Computed values

Within r²SCAN+U, V5SiO12 [P2/m] is found to have a heat of formation of -2.52 eV/atom.
Within r²SCAN, Li2MnGa [F-43m] is found to have a heat of formation of -0.22 eV/atom.
Hf5C2 [P63/mmc] was studied in r²SCAN, where its heat of formation equals -0.58 eV/atom.
Within r²SCAN+U, Fe3O4 [P21/m] is found to have a heat of formation of -1.61 eV/atom. Experiment gives Fe3O4 (magnetite, α, Fd-3m) a formation enthalpy of -1118.4 kJ/mol (298 K).
CrGeO3(OH) [P21] was studied in r²SCAN, where its heat of formation equals -1.84 eV/atom.
Within r²SCAN+U, K3Li2Ti2F11 [P4mm] is found to have a heat of formation of -3.38 eV/atom.
WTc2Co9 [P-3m1] (no spin) was studied in r²SCAN, where its heat of formation equals 0.29 eV/atom.
Within r²SCAN, BaSn2AsN [P1] is found to have a heat of formation of -0.51 eV/atom.
Within r²SCAN+rVV10, Sn3MoO6 [P21/c] is found to have a heat of formation of -1.80 eV/atom.
Within r²SCAN+rVV10, InSnBSe5 [P3] is found to have a heat of formation of -0.40 eV/atom.
Within r²SCAN, MgScN [P3m1] is found to have a heat of formation of -1.12 eV/atom.
Within r²SCAN+rVV10, Bi2SnO4 [P21/c] is found to have a heat of formation of -1.17 eV/atom.
BaNiAlSi2 [P3m1] was studied in r²SCAN, where its heat of formation equals -0.37 eV/atom.
Within r²SCAN+rVV10, MgScAlS4 [Pnma] (no spin) is found to have a heat of formation of -1.74 eV/atom.
Within r²SCAN, LiFe3Pd4Al8 [R-3m] is found to have a heat of formation of -0.57 eV/atom.
Zn2ZrO4 [Pc] was studied in r²SCAN, where its heat of formation equals -2.50 eV/atom.
CuCo2Se3 [Cmcm] was studied in r²SCAN+rVV10, where its heat of formation equals -0.11 eV/atom.
Ba2CuO2(BO3) [P21/m] was studied in r²SCAN, where its heat of formation equals -2.37 eV/atom.
Ti2OSe2 [I4/mmm] was studied in r²SCAN+rVV10, where its heat of formation equals -1.93 eV/atom.
Within r²SCAN+rVV10, Mg7Rh4Sb7 [R3] (no spin) is found to have a heat of formation of -0.49 eV/atom.
Within r²SCAN, CrAu7Bi [P2/m] is found to have a heat of formation of -0.03 eV/atom.
ZrWMoO7 [P1] was studied in r²SCAN+rVV10, where its heat of formation equals -2.64 eV/atom.
Within r²SCAN+U, ZrMoO4 [I41/amd] is found to have a heat of formation of -2.90 eV/atom.
SrMg2O3 [Cmcm] was studied in r²SCAN, where its heat of formation equals -2.68 eV/atom.
GeSi2N4 [Pnma] was studied in r²SCAN, where its heat of formation equals -0.81 eV/atom.
InAl2TiO6 [R-3] was studied in r²SCAN+U, where its heat of formation equals -2.96 eV/atom.
Within r²SCAN+rVV10, BiRuF7 [Pnnm] (no spin) is found to have a heat of formation of -2.14 eV/atom.
ordered Ba0.4Ca0.6O [C2/m] was studied in r²SCAN, where its heat of formation equals -3.00 eV/atom.
Mg2TaO4 [Cc] was studied in r²SCAN, where its heat of formation equals -2.91 eV/atom.
CaSiO3 [R-3] was studied in r²SCAN, where its heat of formation equals -3.02 eV/atom. Experiment gives CaSiO3 (phase not stated) a formation enthalpy of -1584 kJ/mol (298 K).
Within r²SCAN+U, Mn2Au2O5 [P2/m] is found to have a heat of formation of -1.23 eV/atom.
ZnB4Sb3 [P2] was studied in r²SCAN+rVV10, where its heat of formation equals 0.02 eV/atom.